According to r2SCAN+D3(BJ), Hf2SnSSe5 [P3m1, no. 156] (+2.4% strain along [11-20], no Poisson relaxation) has a min. optical phonon freq. at Γ (imag. as negative) of 16.63 cm-1. At the DFT-PBEsol level, CsKLi4AsP [Pmm2, no. 25] shows an incompressibility of 22 GPa. According to PBEsol+D3, K3Ag3Sb2 [R-3m, no. 166] (remark: doubtful) has a hole effective mass (harmonic mean over directions) of 0.617 m₀. According to DFT-r2SCAN, YInO3 [Pnma] (at 3 GPa) has a lattice constant a of 5.794 Å, a b of 8.033 Å, a lattice parameter c of 5.457 Å, a D_calc of 6.584 g/cm3, an average nearest-neighbor distance of 2.155 Å and a shortest In–neighbor distance in the first coordination shell of 2.123 Å. According to PET-OMat-S (machine-learned potential), Ti2Ta4CN5 [P3m1, no. 156] has an incompressibility of 292 GPa. At the DFT-r2SCAN level, La8AgAuAl2 [I4/mmm, no. 139] shows a D_calc of 6.772 g/cm3, an average nearest-neighbor distance of 3.250 Å, a lattice constant a of 5.513 Å, a lattice parameter c of 23.71 Å, a mean separation ⟨d⟩ between silver and its 8 closest neighbors of 3.270 Å and a mean separation ⟨d⟩ between gold and its 8 closest neighbors of 3.270 Å. According to DFT-HSE06, MnWV4 [I-4m2, no. 119] has a mean atomic volume of 14.0 Å^3/atom. According to DFT-PBEsol, AgZnInSe3 [Cm] (remark: doubtful: it relaxed to a cell whose proportions differ from the given one's by over 8%) has a maximum zone-centre vibrational frequency of the computational cell of 227.1 cm-1. At the DFT-r2SCAN level, ordered Cs0.25K0.75H [I4/mmm, no. 139] shows a mean atomic volume of 25.5 Å^3/atom. At the DFT-r2SCAN level, Sc2CSb [P6_3/mmc, no. 194] shows a D_calc of 5.157 g/cm3, an average nearest-neighbor distance of 2.501 Å, a lattice constant a of 3.423 Å, a lattice parameter c of 14.20 Å and a mean distance between the scandium site and the 3 closest atoms of 2.310 Å. According to DFT-r2SCAN, ZrO2 [P4_2/nmc, no. 137] (+2% equibiaxial strain in (100)) has a total energy per atom referenced to zero strain of 7.136 meV/atom and a ⟨σ_∥⟩ (tension positive) of 5.040 GPa. According to rigid-ion Morse (force field), rutile SnO2 [P4_2/mnm, no. 136] (sheared by +3.6% between the [001] and [110] axes) has a total energy per atom referenced to zero strain of 6.075 meV/atom and a shearing stress of 4.518 GPa. According to DFT-PBEsol, WMoSiGe3 [Cm] (+1% uniaxial strain along [100], other dimensions held) has an average DOS within approximately ±0.2 eV of the Fermi level of 0.221 states/eV per atom, a total energy per atom referenced to zero strain of 1.879 meV/atom and an axial stress under uniaxial loading (tensile positive) of 3.945 GPa. At the DFT (LDA) level, A15 V3Si [Pm-3n] shows an average DOS within approximately ±0.2 eV of the Fermi level of 1.567 states/eV per atom. At the evGW@r2SCAN level, Ca2SbN3 [C2/c, no. 15] shows a calculated VBM–CBM gap of 2.83 eV. At the DFT-PBEsol level, PdPtSi2 [Pmc2_1, no. 26] shows a mean atomic volume of 14.7 Å^3/atom.